When Fe2CrCSn (P4/mmm) (-3% uniaxial strain along [001]) is calculated with PBEsol+DMFT, the computed band gap E_g is 0.00 eV.
When Al2SSe2 (Cc) (+1% biaxial strain in the (010) plane) is calculated with r2SCAN meta-GGA, the strain energy is 1.123 meV per atom and the mean in-plane stress σ_∥ (positive = tensile) is 0.733 GPa.
We ran r2SCAN meta-GGA on Cr3FeMo2 (R-3m) (-1.5% uniaxial strain along [11-20]) and found that its a-axis lattice constant is 4.697 Å, its unit-cell parameter c is 11.93 Å, its volumetric mass density is 8.918 g cm⁻³, its mean nearest-neighbour (NN) spacing is 2.474 Å, its shortest Mo–neighbor distance in the first coordination shell is 2.736 Å and its longest Mo–neighbour distance in the first coordination sphere is 2.949 Å.
When AgPdZr4 (Cmmm) is calculated with r2SCAN meta-GGA (remark: without LO-TO splitting), the highest-frequency Γ mode without LO–TO splitting is 217 cm-1.